{"compound": "pristine (100) facet of Cu", "system": "ordered monolayer of the alcohol C4H10O (R-OH → RO* + ½ H2, R = butyl), 4.51 molecules per nm², 2 per cell", "method": "r2SCAN+rVV10 on rev-vdW-DF2 geometries", "remark": "not checked against measurements", "per-molecule reaction energy ΔEr (from the uncoated surface and gaseous reactant, ΔEr < 0 favorable) [eV]": -0.90, "work function of the unfunctionalized surface [eV]": 4.65}
{"compound": "pristine (111) facet of Al", "system": "ordered monolayer of the amine C6H7N (R-NH2 → RNH2*, R = phenyl), 3.63 molecules per nm², 1 per cell", "method": "BEEF-vdW on rev-vdW-DF2 geometries", "remark": "not checked against measurements; a thicker slab binds a little more weakly", "per-molecule reaction energy ΔEr (from the uncoated surface and gaseous reactant, ΔEr < 0 favorable) [eV]": -0.49}
{"compound": "clean RuAl(110) surface", "system": "ordered monolayer of the carboxylic acid C3H6O2 (R-COOH → RCOO* + ½ H2, R = ethyl), 3.99 molecules per nm², 1 per cell", "method": "optB88-vdW on rev-vdW-DF2 geometries", "remark": "not checked against measurements; r2SCAN+rVV10's magnetism here may be an artefact", "per-molecule reaction energy ΔEr (from the uncoated surface and gaseous reactant, ΔEr < 0 favorable) [eV]": -1.55}
{"compound": "hydroxylated wurtzite ZnO(0001), with 5.6 bridging OH per nm²", "system": "ordered monolayer of the silanetriol C10H7F17O3Si (O-H* + R-Si(OH)3 → O-Si(OH)2R* + H2O, R = 1H,1H,2H,2H-perfluorodecyl), 2.22 molecules per nm², 2 per cell", "method": "rev-vdW-DF2", "remark": "not checked against measurements; the polar slab has an unscreened field; the silanes aren't cross-linked; protons moved, so the layer isn't quite the equation's product; includes a rearrangement of the surface", "per-molecule reaction energy ΔEr (from the uncoated surface and gaseous reactant, ΔEr < 0 favorable) [eV]": -2.09, "monolayer formation energy per unit area from the uncoated surface and the gas (negative if favourable) [eV/nm²]": -4.6}
{"compound": "bare Ni(111)", "system": "ordered monolayer of the phosphonic acid C12H27O3P (R-PO(OH)2 → RPO3H* + ½ H2, R = dodecyl), 3.85 molecules per nm², 1 per cell", "method": "optB88-vdW on rev-vdW-DF2 geometries", "remark": "not checked against measurements", "per-molecule reaction energy ΔEr (from the uncoated surface and gaseous reactant, ΔEr < 0 favorable) [eV]": -2.85}
{"compound": "adsorbate-free rutile-type TiO2(110)", "system": "ordered monolayer of the amine C10H6F17N (R-NH2 → RNH2*, R = 1H,1H,2H,2H-perfluorodecyl), 3.49 molecules per nm², 2 per cell", "method": "optB88-vdW on rev-vdW-DF2 geometries", "remark": "not checked against measurements; sensitive to the slab's thickness", "per-molecule reaction energy ΔEr (from the uncoated surface and gaseous reactant, ΔEr < 0 favorable) [eV]": -2.39}
{"compound": "bare rutile SnO2(110)", "system": "ordered monolayer of the phosphonic acid C8H19O3P (R-PO(OH)2 → RPO3H* + H*, R = octyl, H* on a surface anion), 4.66 molecules per nm², 2 per cell", "method": "BEEF-vdW on rev-vdW-DF2 geometries", "remark": "not checked against measurements; sensitive to the slab's thickness; not every molecule is bonded to the surface; a proton has passed between the heads, so the equation gives their average form", "per-molecule reaction energy ΔEr (from the uncoated surface and gaseous reactant, ΔEr < 0 favorable) [eV]": -2.56}
{"compound": "bare Ru(0001)", "system": "ordered monolayer of the phosphonic acid C18H39O3P (R-PO(OH)2 → RPO3H* + ½ H2, R = octadecyl), 3.17 molecules per nm², 1 per cell", "method": "rev-vdW-DF2", "remark": "not checked against measurements", "per-molecule reaction energy ΔEr (from the uncoated surface and gaseous reactant, ΔEr < 0 favorable) [eV]": -3.38, "monolayer formation energy per unit area from the uncoated surface and the gas (negative if favourable) [eV/nm²]": -10.7, "work function of the unfunctionalized surface [eV]": 5.38}
{"compound": "pristine (111) facet of Ag", "system": "ordered monolayer of the carboxylic acid C3H6O2 (R-COOH → RCOO* + ½ H2, R = ethyl), 4.63 molecules per nm², 1 per cell", "method": "r2SCAN+rVV10 on rev-vdW-DF2 geometries", "remark": "not checked against measurements", "per-molecule reaction energy ΔEr (from the uncoated surface and gaseous reactant, ΔEr < 0 favorable) [eV]": -0.57, "work function of the unfunctionalized surface [eV]": 4.53}
{"compound": "clean MgO(100) surface", "system": "ordered monolayer of the alcohol C4H10O (R-OH → RO* + H*, R = butyl, H* on a surface anion), 4.55 molecules per nm², 2 per cell", "method": "BEEF-vdW on rev-vdW-DF2 geometries", "remark": "not checked against measurements; protons moved, so the layer isn't quite the equation's product", "per-molecule reaction energy ΔEr (from the uncoated surface and gaseous reactant, ΔEr < 0 favorable) [eV]": -0.79}
{"compound": "pristine (111) facet of Pt", "system": "ordered monolayer of the phosphonic acid C11H25O4P (R-PO(OH)2 → RPO3H* + ½ H2, R = 11-hydroxyundecyl), 5 molecules per nm², 1 per cell", "method": "rev-vdW-DF2", "remark": "not checked against measurements; includes a rearrangement of the surface", "per-molecule reaction energy ΔEr (from the uncoated surface and gaseous reactant, ΔEr < 0 favorable) [eV]": -1.73, "monolayer formation energy per unit area from the uncoated surface and the gas (negative if favourable) [eV/nm²]": -8.6}
{"compound": "pristine (110) facet of Ta", "system": "ordered monolayer of the carboxylic acid C13H10O2 (R-COOH → RCOO* + ½ H2, R = biphenyl-4-yl), 3.72 molecules per nm², 2 per cell", "method": "r2SCAN+rVV10 on rev-vdW-DF2 geometries", "remark": "not checked against measurements; a carboxylate has bent over, and binds through its carbon too", "per-molecule reaction energy ΔEr (from the uncoated surface and gaseous reactant, ΔEr < 0 favorable) [eV]": -4.43}
{"compound": "bare Ir(111)", "system": "ordered monolayer of the amine C18H39N (R-NH2 → RNH2*, R = octadecyl), 4.49 molecules per nm², 2 per cell", "method": "r2SCAN+rVV10 on rev-vdW-DF2 geometries", "remark": "not checked against measurements; a thicker slab probably binds a little more strongly", "per-molecule reaction energy ΔEr (from the uncoated surface and gaseous reactant, ΔEr < 0 favorable) [eV]": -2.68}
{"compound": "bare CoSi2(111), ending in a Si-Co-Si trilayer", "system": "ordered monolayer of the thiol C4H10S (R-SH → RS* + ½ H2, R = butyl), 5.47 molecules per nm², 2 per cell", "method": "BEEF-vdW on rev-vdW-DF2 geometries", "remark": "not checked against measurements", "per-molecule reaction energy ΔEr (from the uncoated surface and gaseous reactant, ΔEr < 0 favorable) [eV]": -0.72, "work function of the unfunctionalized surface [eV]": 5.36}
{"compound": "clean NiAl(110) surface", "system": "ordered monolayer of the carboxylic acid C7HF5O2 (R-COOH → RCOO* + ½ H2, R = pentafluorophenyl), 2.89 molecules per nm², 1 per cell", "method": "BEEF-vdW on rev-vdW-DF2 geometries", "remark": "not checked against measurements", "per-molecule reaction energy ΔEr (from the uncoated surface and gaseous reactant, ΔEr < 0 favorable) [eV]": -1.69, "work function of the unfunctionalized surface [eV]": 4.91}